Calculated properties

The (100) surface of Hf2Ga2Al (Fdd2) (9.3 Å film) was studied in r2SCAN meta-GGA, where its average distance from each atom to its closest neighbor equals 2.648 Å, its film thickness measured between the outermost atomic centers equals 8.476 Å and its minimum nearest-neighbour distance equals 2.516 Å.

Within GGA-PBEsol, the (0001) surface of CoNi3Cu2 (P-3m1) (6.1 Å film) is found to have an average distance from each atom to its closest neighbor of 2.466 Å, a film thickness measured between the outermost atomic centers of 4.092 Å and a minimum nearest-neighbour distance of 2.465 Å.

A film with its surfaces parallel to the (101) planes of FeAu4 (~8 Å thick ({551} of the parent cubic lattice), outermost Au replaced by Ag) was studied in GGA-PBEsol, where its average distance from each atom to its closest neighbor equals 2.679 Å, its separation of the outermost nuclei along the surface normal equals 7.776 Å and its first-neighbor distance from a substitutional site to the film's host atoms equals 2.698 Å.

The (11-20) face of Ta2BP (P63/mmc, No. 194) (8.3 Å thick film) was studied in r2SCAN meta-GGA, where its average distance from each atom to its closest neighbor equals 2.279 Å, its film thickness measured between the outermost atomic centers equals 7.015 Å and its minimum nearest-neighbour distance equals 2.162 Å.

Within HSE06 hybrid DFT, the (100) face of BaSrCdAs2 (Cmc21, No. 36) (6.7 Å thick film) is found to have an average distance from each atom to its closest neighbor of 2.836 Å, a film thickness measured between the outermost atomic centers of 5.051 Å and a minimum nearest-neighbour distance of 2.589 Å.

Within r2SCAN meta-GGA, the (110) surface of BaInP (P4/nmm) (9.6 Å film) is found to have an average distance from each atom to its closest neighbor of 2.709 Å, a film thickness measured between the outermost atomic centers of 6.520 Å and a minimum nearest-neighbour distance of 2.448 Å.

The (100) face of β-MoGe2 (I4/mmm, No. 139) (6.6 Å thick film) was studied in r2SCAN meta-GGA, where its average distance from each atom to its closest neighbor equals 2.616 Å, its film thickness measured between the outermost atomic centers equals 5.014 Å and its minimum nearest-neighbour distance equals 2.577 Å.

Within r2SCAN meta-GGA, the (001) surface of HfCoGe (Pnma) (3.6 Å film) is found to have an average distance from each atom to its closest neighbor of 2.455 Å, a film thickness measured between the outermost atomic centers of 2.170 Å and a minimum nearest-neighbour distance of 2.336 Å.

Within r2SCAN meta-GGA, the (100) face of Hf6FeNi (I4/mmm, No. 139) (4.5 Å thick film) is found to have an average distance from each atom to its closest neighbor of 2.586 Å, a film thickness measured between the outermost atomic centers of 2.217 Å and a minimum nearest-neighbour distance of 2.434 Å.

Within HSE06+D3, a sheet of Al2Te5 (C2/m) (3 layers) is found to have an average distance from each atom to its closest neighbor of 2.653 Å, a separation of the outermost nuclei along the surface normal of 17.97 Å and an average interlayer spacing of 6.962 Å.

The (010) face of pyrite PdSe2 (9.0 Å thick film) was studied in GGA-PBEsol, where its average distance from each atom to its closest neighbor equals 2.457 Å, its film thickness measured between the outermost atomic centers equals 7.724 Å and its minimum nearest-neighbour distance equals 2.399 Å.

Within GGA-PBEsol, the (010) face of Ti2VN3 (P21/m, No. 11) (7.4 Å thick film) is found to have an average distance from each atom to its closest neighbor of 1.969 Å, a film thickness measured between the outermost atomic centers of 5.920 Å and a minimum nearest-neighbour distance of 1.894 Å.

A film with its surfaces parallel to the (100) planes of NiHfAs2 (~10 Å thick, indexed on the ordered crystal's axes, outermost As replaced by P) was studied in GGA-PBEsol, where its average distance from each atom to its closest neighbor equals 2.440 Å, its separation of the outermost nuclei along the surface normal equals 7.550 Å and its first-neighbor distance from a substitutional site to the film's host atoms equals 2.146 Å.

Nb2MoWO10 (P-4m2) was studied in r2SCAN meta-GGA (remark: doubtful), where its average distance from each atom to its closest neighbor equals 1.805 Å, its lattice constant a equals 7.015 Å, its c equals 4.009 Å and its mean bond length at the W site for 4-fold coordination equals 1.796 Å.

A 2D sheet of Po2Bi2S (R-3m, No. 166) (1L) was studied in HSE06+D3, where its average distance from each atom to its closest neighbor equals 3.039 Å, its separation of the outermost nuclei along the surface normal equals 7.114 Å and its lattice constant a equals 4.285 Å.

Within GGA-PBEsol, the (100) surface of Mn2Fe5Al (I4/mmm) (5.8 Å film) (remark: doubtful) is found to have an average distance from each atom to its closest neighbor of 2.348 Å, a film thickness measured between the outermost atomic centers of 4.177 Å and a minimum nearest-neighbour distance of 2.238 Å.